According to RPBE on rescaled r²SCAN geometries, a freestanding [110]-oriented nanowire, 0.78 nm in diameter, of ruthenium monosilicide (space group Pm-3m, no. 221) (16 atoms per repeat, as Ru8Si8, 300 K, current along the wire) (remark: not checked against measurements) has a G_ball of 5.89 G₀, an area-normalized ballistic conductance of 0.928 ×10¹⁵ S/m², a ballistic conductance per area normalized to the bulk value of 2.10, a conductivity normalised by its bulk value at the same constant τ of 0.838 and a majority-spin ballistic conductance fraction G_maj/(G_maj + G_min) of 41 %.

At the r²SCAN+rVV10 level, the reaction Mo(C6H6)2 → C12H11Mo* + H* (by C-H scission, with the H going to the surface's N) on bare (100) face of TiN (1.16 nm² cell) (remark: this method missed its lab check on barriers) shows an activation barrier relative to the adsorbed state of 1.16 eV.

At the HSE06 ΔSCF on r²SCAN+rVV10 geometries level, a surface Hf atom (bonded to 6 O, and to N of the adsorbate; 3.2 Å below the adsorbate-free surface's top heavy atom) beside intact adsorbed HNMe2 on amorphous HfO2 surface at a coverage of 6.7 OH per nm² (coverage 0.84 per nm²) (remark: its lab check passed, but had no case like this; one small patch, and a learned potential made the glass; its calibration, in a metal, may not carry over; less sure for a transition metal in a compound) shows a Hf 4f7/2 core-level binding energy (CLBE, from the surface's pre-adsorption vacuum level, aligned to one measured peak) of 20.70 eV.

At the RPBE//r²SCAN+rVV10 level, the reaction ZnCl2* + CO(g) → ZnCl2(CO)* at a top Zn atom (originally bonded to 3 O) on clean wurtzite ZnO(10-10) surface (1.34 nm² cell) (remark: not checked against measurements; a state may be metastable) shows a ligand-uptake reaction energy of -0.16 eV.

According to optB88-vdW//r²SCAN+rVV10, (1,3-cyclohexadiene)(p-cymene)ruthenium adsorbed on β-Si3N4(0001) with 6.0 OH and 6.0 NH per nm² (1.50 nm² cell) (remark: not checked against measurements; the slab has a lower form) has an adsorption energy for molecular (undissociated) adsorption, negative if favorable of -1.04 eV.

At the scalar-relativistic r²SCAN level, a free pair of neutral lithium and manganese atoms (lowest electronic state found, classical scattering by the repulsive part of the potential, by centre-of-mass energy) (remark: not checked against measurements) shows a momentum-transfer cross section at 100 eV of 1.49 Å², a momentum-transfer cross section at 300 eV of 0.735 Å², a momentum-transfer cross section at 1000 eV of 0.298 Å² and a momentum-transfer cross section at 3000 eV of 0.111 Å².

At the PBEsol ΔSCF on r²SCAN+rVV10 geometries level, a surface O atom (bonded to 2 Al, and to Ru of the adsorbate; accepting an H bond from O; 0.1 Å below the adsorbate-free surface's top heavy atom) beside the adsorbed product of the step O-H* + RuCp2 → O-Ru(C5H5)* + CpH on hydroxylated α-Al2O3(0001) surface with 15.3 bridging OH groups per nm² (coverage 0.73 per nm²) (remark: its lab check passed, but had no case like this; the product may have lower forms) shows an O 1s core-level binding energy (CLBE, from the surface's pre-adsorption vacuum level, aligned to one measured peak) of 533.16 eV and an O 1s BE shift from the substrate signal of -1.18 eV.

According to RPBE//rev-vdW-DF2, HCO(ads) → CO(ads) + H(ads) on C54-TiSi2(131) (Si/Ti termination, a < b < c) (remark: not checked against measurements) has a Δ_rE for separately adsorbed species of 0.28 eV.

According to GGA-PBEsol, a (001)-oriented rock-salt MgO/CaO superlattice (3 and 1 cation planes in turn, stress-free, space group P4/mmm, pseudocubic axes a ≤ b, single domain at 0 K and fixed strain) (remark: not checked against measurements; r2SCAN+rVV10 misses the rise in permittivity seen in real (Be,Mg)O films) has a finite-field dielectric constant along the stacking direction between ±1 MV/cm of 14.8, an electric-field-induced polarisation along the stacking direction at 1 MV/cm of 1.22 μC cm⁻² and a dielectric energy density under a field of 1 MV/cm applied normal to the layers of 0.61 J/cm³.

According to r²SCAN+rVV10, HfO2 (polar orthorhombic Pca2₁) doped with In on 6.25% of the cation sublattice and charge-balanced by vacancies on 1.56% of O sites (stress-free, one quasi-random Hf30In2O63 cell, uniform polarization reversal with oxygen crossing the cation planes, through Pbcm) has a mean anion travel with respect to the cation sublattice of 0.708 angstrom and a path-averaged Z* per anion of -2.04 e.

At the r²SCAN+rVV10 level, the reaction Si-O + NH3 → Si-NH2 + H-O of one molecule with one Si-O bond in amorphous SiO2 of ordinary density, built by bond switching (at one 1.63 Å bond picked for a low transition state, with the attacked Si bonded to 4 O, and the leaving O to 2 Si at an angle of 131° to the bond) (remark: barely checked against measurements; the glass is a bond-switching model; probably about 0.2 eV too low, to judge by coupled cluster on molecules) shows a transition state energy E_TS (referenced to the free gas and pristine glass) of 0.49 eV and an E_TS − E(lowest state of the molecule beside the bond) of 1.04 eV.

At the RPBE level, the Co-doped Σ5 (001) twist grain boundary of fcc Rh (1.38 solute atoms per nm²) (remark: the same calculation in r2SCAN missed its lab check) shows a segregation energy at the most favorable segregation site, referenced to the lowest-energy bulk Rh site (negative means segregation is favorable) of -0.11 eV.

At the HSE06 on r²SCAN+rVV10 geometries level, B1-phase Al0.67Sc0.33N with Lu occupying 2.08% of cation sites (stress-free, one quasi-random Al31Sc16LuN48 cell) (remark: not checked against measurements) shows an E_VBM − E_VBM(wurtzite), aligned at the anions of 1.21 eV and a LUMO level relative to the wurtzite phase's LUMO, aligned at the anions of -1.08 eV.

At the transition-state theory on r²SCAN+rVV10 level, the reaction Cl* + H* → HCl(g) (recombinative desorption) at the two atoms of the upper terrace's last dimer (Si-Cl and Si-H) on otherwise H-covered Si(001)-2×1 with rebonded SB steps (4.73 nm² cell) (remark: this method missed its lab check on barriers; a bare dimer is flat rather than buckled in some state; the products lie above the transition state) shows a log10(k/s⁻¹) at 400 °C of -6.3, a log10(k/s⁻¹) at 600 °C of -1.7, a log10(k/s⁻¹) at 800 °C of 1.2 and a log10(k/s⁻¹) at 1000 °C of 3.2.

According to PBEsol (partly with r²SCAN force constants) + T-matrix and Boltzmann transport, In_B in zincblende boron arsenide (neutral) (remark: the same calculation in r2SCAN missed its lab check; from a small supercell, whose images affect the defect strongly) has a defect concentration giving Δκ_L/κ_L,0 = −10% at 300 K of 5.8e+17 cm^-3 and a defect concentration giving Δκ_L/κ_L,0 = −50% at 300 K of 6.3e+18 cm^-3.

At the PBE0-D3(BJ) level, the gas-phase reaction ReCp(CO)2(CNMe) → ReCp(CO)2 + CNMe (CNMe: methyl isocyanide) (remark: not checked against measurements) shows a bond dissociation enthalpy at 298 K of 298.6 kJ mol⁻¹ and a ΔS_rxn at 298 K and 1 bar of 139 J/(mol K).

At the r²SCAN level, a freestanding [111]-oriented nanowire, 0.92 nm in diameter, of iridium (space group Fm-3m, no. 225) (31 atoms per repeat) shows a fractional coordination loss 1 − ⟨Z⟩/Z_bulk of the ideal cut (neighbors within 3.27 Å) of 29 % and an undercoordinated atom fraction (as cut, before relaxation) of 77 %.

According to HSE06 ΔSCF on r²SCAN+rVV10 geometries, a Hf atom (bonded to 3 N and 5 C, and to O of the surface) of intact adsorbed HfCp(NMe2)3 on amorphous InGaZnO4 with 6.9 OH per nm² (coverage 0.86 per nm²) (remark: its lab check passed, but had no case like this; one small patch, and a learned potential made the glass; the surface is metastable, as it has a lower form; its calibration, in a metal, may not carry over; less sure for a transition metal in a compound) has a Hf 4f7/2 core-level binding energy (CLBE, from the surface's pre-adsorption vacuum level, aligned to one measured peak) of 20.84 eV.

According to HSE06 on r²SCAN geometries, a Ga atom (with a share of the trapped electrons; neighbours O at 1.84, 1.90 and 1.96 Å; nearest metal Ga at 2.46 Å; 4.71 Å from the defect) at an O vacancy holding one H (charge -1; as H on metal; the missing O was bonded to 3 Ga; nearest metals Ga at 1.7 Å, Ga at 1.8 Å, Ga at 2.5 Å, Ga at 3.0 Å and Ga at 3.7 Å) in amorphous Ga2O3 (remark: such values missed their lab check; a learned potential made the glass; metals trap two of the electrons, and in HSE06 such forms are almost never as stable as charge +1) has a ⁷¹Ga QCC (C_Q) of 28.9 MHz and a η (EFG) of 0.63.

At the PBE0-D3(BJ) level, the gas-phase reaction TiF4 → TiF3 + F shows an initial-state Ti-F bond length for the ligand that is lost of 1.741 angstrom, a sum of Wiberg-Mayer bond orders to the leaving ligand of 0.90, a relaxed force constant of the breaking bond of 475 N/m, a Bader charge of the leaving ligand in the reactant of -0.62 e and a D_e to unrelaxed fragments of 581 kJ mol⁻¹.

According to r²SCAN on HSE06 geometries, the (H_i + V_O) complex in sinoite (disilicon dinitride oxide) (charge -2, spin 1/2, about C1 symmetry, nucleus: Si with 3 N at 1.79 to 1.83 Å and 1 Si at 2.29 Å, 2.29 Å from the atom with the most spin) (remark: the isotropic part lacks core polarization) has an A_iso(²⁹Si) of -116 MHz and an axial spin-dipolar term b of the ²⁹Si A-tensor (A∥ = a_iso + 2b) of -20.2 MHz.

At the r²SCAN level, the Si vacancy on Pt-terminated I4/mmm Pt2Si(101) (ideal cut, lowest-energy termination) (remark: this method missed its lab check on pure metals' adatoms; a lower path may exist; this ideal face wouldn't be stable in equilibrium) shows a migration barrier along [010] of 2.01 eV, an E_f + E_m, diffusion ∥ [010], stoichiometric, 300 °C of 3.85 eV, a hopping barrier across [010] of 2.21 eV and an E_f + E_m, diffusion ⊥ [010], stoichiometric, 300 °C of 4.05 eV.

According to r²SCAN, F_i in 3C-silicon carbide has a net atomic charge of F from Bader analysis, defect charge state +1 of -0.82 e and a net atomic charge of F from Bader analysis, defect charge state -1 of -1.00 e.

According to HSE06 + one-dimensional multiphonon theory, the (V_N + Sc_Ga) complex in wurtzite gallium nitride (net spin 0 μB at charge +3 and 1 μB at charge +2, in a metastable form at charge +2) (remark: the pair isn't bound at some charges; one vibration describes it poorly; other routes probably dominate; the repulsion is overstated; such values missed their lab check badly, and real capture can be far faster) has a direct MPE hole capture cross section at 300 K (initial charge +2) of 1.2e-23 cm², a direct MPE hole capture cross section at 450 K (initial charge +2) of 2.2e-22 cm², a direct multiphonon rate coefficient for hole capture at T = 300 K into the defect with initial charge q = +2 of 1.2e-16 cm³/s and a thermal activation energy of σ_p near 300 K, hole capture by the defect in charge state +2 of 0.21 eV.

According to r²SCAN on r²SCAN+rVV10 geometries, the reaction Si-Si + NH3 → Si-NH2 + H-Si of one molecule with one Si-Si bond in hydrogenated amorphous silicon carbide (SiC:H) with 42% H (modelled as Si40C44H60) (at one 2.33 Å bond picked as typical, with the attacked Si bonded to 1 H, 1 C and 2 Si, and the leaving Si to 3 C and 1 Si at angles of 99°, 103° and 114° to the bond) (remark: barely checked against measurements; the glass is a bond-switching model; other bonds change too; probably about 0.2 eV too low, to judge by coupled cluster on molecules) has an E_TS − E(lowest state of the molecule beside the bond) of 1.68 eV.

At the r²SCAN level, an In atom (bonded to 5 O; to 4 O without the defect; 3.36 Å from the defect) at interstitial H (charge -1; as H on metal; nearest metals In at 1.8 Å, In at 2.6 Å, In at 3.2 Å, In at 3.4 Å and Ga at 3.4 Å) in amorphous indium gallium zinc oxide with an atomic ratio of In:Ga:Zn = 1:2:1 (remark: such values missed their lab check, which had only other elements; a learned potential made the glass; usually not the lowest form at this charge) shows a ¹¹⁵In quadrupolar coupling constant C_Q of -328 MHz and a η (EFG) of 0.79.

According to PBE0-D3(BJ)//ωB97X-D3(BJ), gaseous W(NMe2) (name: (dimethylamido)tungsten) has an electronic energy of the S = 5/2 state relative to the S = 3/2 state of 0.13 eV.

At the transition-state theory on optB88-vdW//r²SCAN+rVV10 level, the reaction O-H* + Ru(dmpd)2 → O-Ru(dmpd)* + Hdmpd (Ru(dmpd)2 = bis(2,4-dimethylpentadienyl)ruthenium) on a-Ta2O5 with a surface OH coverage of 4.7 per nm² (1.27 nm² cell, gas at 10 Pa) (remark: r2SCAN+rVV10 missed its lab check on sticking probabilities; a higher saddle may lie on the way; an upper limit; one patch of a glass that a learned potential made; the slab has a lower form) shows a log10 of net reaction events per site per second at 150 °C, disregarding competing reactions of 3.6, a log10 of net reaction events per site per second at 250 °C, disregarding competing reactions of 4.1, a log10 of net reaction events per site per second at 350 °C, disregarding competing reactions of 4.1 and a log10 of net reaction events per site per second at 450 °C, disregarding competing reactions of 4.0.

According to HSE, Si_i in rhombohedral yttrium oxyfluoride (remark: this charge state isn't settled) has a shortest Si–O bond length, q = +2 of 1.71 angstrom, a shortest Si–O bond length, q = 0 of 1.77 angstrom, a shortest Si–O bond length, q = -2 of 1.77 angstrom and a shortest Si–O bond length, q = -3 of 1.77 angstrom.

At the LAK + defect scattering theory level, Ge on Ni's site in Ni2Si (space group Pnma) (the 4c Ni site whose nearest neighbor is Si at 2.29 Å) (remark: not checked against measurements) shows a direction-averaged residual resistivity per atomic percent in the dilute limit of 20.1 μΩ cm per at.%.

At the rev-vdW-DF2 with spin-orbit coupling level, bilayer H-WSTe (top, Te-W-S upward)/MoSe2 (bottom) with stacking order AbA CbC (sites lettered from the bottom, anions in capitals, strained to a common lattice) (remark: not checked against measurements) shows a valence band maximum with respect to the top-side vacuum level, at 0.06 of the Γ→K distance of -5.953 eV, a wavefunction weight on layer 1 from the bottom at the valence band edge E_v of 2 %, a wavefunction weight on layer 2 from the bottom at the valence band edge E_v of 98 %, a CBM at K vs. vacuum (top surface) of -5.351 eV, a layer-resolved CBM weight (layer 1, numbered bottom to top) of 100 % and a layer-resolved CBM weight (layer 2, numbered bottom to top) of 0.00 %.

According to ωB97X-D3(BJ), gaseous SnMe3Ph⁺ (doublet, cation of: trimethyl(phenyl)tin) has a Hirshfeld spin population on the phenyl ligand of 0.88.